Simulation summary

We ran one-shot HSE06 on r²SCAN+rVV10 orbitals and geometries on a slab model of the orthorhombic Pca21 HfO₂ (100) surface (free-standing, 6 cation layers) (unpassivated film, in-plane lattice biaxially strained by +1.5%, c is the polar axis) (remark: not checked against measurements; it may have no barrier to the lower form; only metastable) and found that its surface energy γ (mean of both faces, relative to the equally strained crystal) is 1.5 J/m^2 and its energy above the unstrained bulk P21/c phase is 503.2 meV per cation.

We ran r²SCAN+rVV10 on an antipolar Pbca Hf₀.₅Zr₀.₅O₂ (100) slab in vacuum (6 cation layers) (indexed with a = 10.0 Å, b = 5.2 Å, c = 5.1 Å, alternating Hf/Zr layers, coverage of 1 H₂O per 27 Å² surface cell on each side) (remark: this method missed its lab check) and found that its surface energy γ (mean of both faces, relative to the crystal and free H2O at 0 K) is 1.0 J/m^2 and its binding energy per adsorbed H₂O relative to the pristine film (negative for favorable binding) is -2.034 eV.

We ran HSE06 on r²SCAN+rVV10 geometries on an antipolar Pbca ZrO₂ (100) slab in vacuum (6 cation layers) (clean surfaces, biaxial strain ε = +3%, indices of the 10.1 × 5.3 × 5.1 Å bulk cell) (remark: not checked against measurements; it may have no barrier to the lower form; only metastable) and found that its surface energy γ (mean of both faces, relative to the equally strained crystal) is 1.6 J/m^2, its energy above the unstrained bulk P21/c phase is 599.6 meV per cation and its absolute electrostatic potential energy difference between the vacuum regions on either side of the slab is 0.00 eV.